Calculated properties

[r²SCAN] an SnS-type monolayer of SnSe, relaxed from a polar start (remark: not checked against measurements): valence-band maximum (VBM) vs. vacuum above the slab = -4.731 eV, conduction band edge with respect to the vacuum level above the slab = -3.255 eV
[dielectric-dependent range-separated hybrid r2SCAN] vacancy of Pd in free-standing monolayer PdSe2 (pentagonal) (remark: a charge is only barely stable; such values missed their lab check): trap level E_t − E_v (-/2-) = 2.73 eV, trap depth E_c − E_t (-/2-) = 0.07 eV, absolute (-1/-2) transition level (vacuum level = 0) = -3.57 eV
[rev-vdW-DF2] reaction EtCpH* → (EtCp)* + H* on Si-terminated CoSi2(111), EtCpH: 1-ethylcyclopentadiene: breaking C-H bond distance at the TS = 1.39 Å, rigid-slab imaginary frequency at the first-order saddle point, given as a positive number = 824 cm-1, q_Bader(ads) at the TS = -0.31 e, ΔE_ZPE‡ for the forward reaction = -0.19 eV
[CCSD(T)//ωB97X-D3(BJ)] the gas-phase dissociative electron attachment e⁻ + InH3(PH3) → InH3⁻ + PH3 (remark: not checked against measurements): thermochemical reaction threshold ΔE(0 K) = -0.17 eV
[ωB97X-D3(BJ)] reactant complex (RC) for MoOF4 + HOSiH2OSiH2OH → MoO(OSiH2OSiH2OH)F3 + HF in the gas phase, singlet; second reactant: a molecular model of a pair of neighbouring silanols; surface modeled: silica: Mo–F separation for the bond that undergoes scission in the reaction = 1.88 Å, Mo–F Mayer BO (bond cleaved in the reaction) = 0.79, H–O separation for the bond that undergoes scission in the reaction = 0.97 Å, H–O Mayer BO (bond cleaved in the reaction) = 0.90, d(Mo–O) for the bond formed by the reaction = 2.37 Å, Mayer bond index of the Mo-O bond that the reaction creates = 0.28
[PBE0-D3(BJ)] gas-phase reaction TeH(OtBu) → Te + tBuOH: modulus of the imaginary harmonic frequency of the transition structure = 1503 cm-1, transition-state Te-H bond length (bond being broken) = 1.756 Å, transition-state Te-O bond length (bond being broken) = 2.140 Å, length of the incipient O-H bond at the first-order saddle point = 1.395 Å
[HISS + transition-state theory with r2SCAN prefactors] interstitial H in amorphous In-Ga-Zn oxide (In:Ga:Zn = 1:4:1), 174-atom sample no. 6 (remark: a learned potential made the glass; the activation energy is too high, to judge by measurements): common logarithm of the defect's effective diffusion coefficient in cm² s⁻¹, 100 °C, E_F = E_C, trapping at charge -1 included = -28.9, common logarithm of the defect's effective diffusion coefficient in cm² s⁻¹, 200 °C, E_F = E_C, trapping at charge -1 included = -23.0, common logarithm of the defect's effective diffusion coefficient in cm² s⁻¹, 300 °C, E_F = E_C, trapping at charge -1 included = -19.1, common logarithm of the defect's effective diffusion coefficient in cm² s⁻¹, 400 °C, E_F = E_C, trapping at charge -1 included = -16.3
[r2SCAN+rVV10] bare Al(111), W atom (in F5W; bonded to 5 F, and to 2 Al of the surface) of reacted WF6 (split into F5W (on Al) and F (on Al)), coverage 0.91 per nm² (remark: other products may be lower): length of the shortest tungsten–fluorine bond = 1.85 Å, longest W–F bond length = 2.29 Å, minimum adsorbate–substrate bond length d(W–Al) = 2.55 Å, max. W-Al bond length (adsorbate-substrate) = 3.11 Å, height above the topmost non-hydrogen atom of the adsorbate-free surface = 2.4 Å
[transition-state theory on CCSD(T)//PBE0-D3(BJ)] gas-phase reaction GaEt3 + H2O → GaEt2(OH) + C2H6 (remark: not checked against measurements; the barrier from the reactants' complex may be much higher): log10 k_eff (s⁻¹) per molecule at 100 Pa co-reactant pressure and 200 °C = -3.1, log10 k_eff (s⁻¹) per molecule at 100 Pa co-reactant pressure and 300 °C = -2.1, log10 k_eff (s⁻¹) per molecule at 100 Pa co-reactant pressure and 400 °C = -1.4
[DFT-LDA] rutile TiO2 with 4 Ti replaced by Ce in a supercell of 8 formula units, one quasi-random cell, stress-free, space group P1, the ideal rutile cell's axes a ≤ b (remark: the same calculation in r2SCAN+rVV10 missed its lab check; the rutile cell is partly reconstructed; the cell is polar, so this may be a frozen ferroelectric's response; undoped rutile TiO2 comes out much too soft): soft TO mode frequency for E ∥ a = 184 cm-1, soft-mode frequency ω_s in the b direction = 188 cm-1, soft-mode frequency (E ∥ c) = 240 cm-1, relative contribution of the soft mode to the lattice dielectric constant along a = 0.16, relative contribution of the soft mode to the lattice dielectric constant along b = 0.12, relative contribution of the soft mode to the lattice dielectric constant along c = 0.13
[rev-vdW-DF2] the reaction CH2* → CH* + H* on Si-terminated Mo3Si(110) (remark: not checked against measurements): ΔE_r (each adsorbed species calculated separately) = 0.31 eV
[PBEsol on r2SCAN geometries] Be at an W site in a-WN, mean over sites (remark: not checked against measurements; a learned potential made the glass; some hops differ from the host atom's; only 1 site gave a value; sites were chosen for an easy hop of the host's atom): difference in vacancy-mediated diffusion activation energy from W self-diffusion, taken as barrier difference less vacancy binding energy = -1.05 eV
[transition-state theory on r2SCAN+rVV10] amorphous SiO2 with a methylated surface, used as a model of SiOCH, having 2.8 Si-CH3 and 1.4 OH per square nanometer, methoxo(methyl)bis(methylcyclopentadienyl)hafnium adsorbed, 1.45 nm² cell, gas at 10 Pa (remark: not checked against measurements; one patch of a glass that a learned potential made; the slab may have a lower form): log10 θ_eq of the intact molecule at 250 °C, neglecting reactions = -6.9
[scalar-relativistic ωB97M-V] isolated neutral Cl–Bi atom pair, lowest electronic state found, relative to the separate atoms (remark: not checked against measurements; lacks spin-orbit coupling, which matters here): V(r = 1 Å) = 177.4 eV, V(r = 1.1 Å) = 119.0 eV, V(r = 1.2 Å) = 80.39 eV, V(r = 1.3 Å) = 53.97 eV, V(r = 1.4 Å) = 35.61 eV, V(r = 1.5 Å) = 22.82 eV
[harmonic transition-state theory on rev-vdW-DF2] the reaction Al(N(CH3)3)* → Al* + N(CH3)3* on Mo(110) (remark: this method missed its lab check on barriers): log₁₀ of the forward rate constant k_f (s⁻¹) at 200 °C = 3.7, log₁₀ of the forward rate constant k_f (s⁻¹) at 300 °C = 5.3, log₁₀ of the forward rate constant k_f (s⁻¹) at 400 °C = 6.5, common logarithm of the rate constant of the back reaction in s⁻¹ per site, at 300 °C and unit coverages = 7.6
[PBE0-D3(BJ)//ωB97X-D3(BJ)] the gas-phase dissociative electron attachment e⁻ + WF5(OtBu) → WF4(OtBu) + F⁻ (remark: not checked against measurements): thermochemical reaction threshold ΔE(0 K) = 1.79 eV